First-principles data

[PET-OMAD-S (machine-learned potential)] K4ClF3 (Pm-3m): bulk modulus = 24 GPa
[r2SCAN meta-GGA] NbIr (P4/mmm): bulk modulus = 274 GPa [experimental value: bulk modulus 301 GPa (CuAu type)]
[DFT (PBEsol)] TiWN (I41md): bulk modulus = 270 GPa
[DFT (PBEsol)] Mg2Si (Fm-3m), uniaxially strained by +3% along [111]: bulk modulus = 52 GPa [experimental value: unstrained Mg2Si (Fm-3m): bulk modulus 55 GPa (Voigt average from measured stiffnesses)]
[PET-OMAD-S (machine-learned potential)] InAlN2 (I-42d): bulk modulus = 162 GPa
[DFT (PBEsol)] HfZr3Al2C2 (P3m1): bulk modulus = 135 GPa
[r2SCAN meta-GGA] PdSiGe (I-4m2): bulk modulus = 109 GPa
[DFT (PBEsol)] AlBAs2 (P-4m2), (001)-plane biaxial strain: +1%: bulk modulus = 91 GPa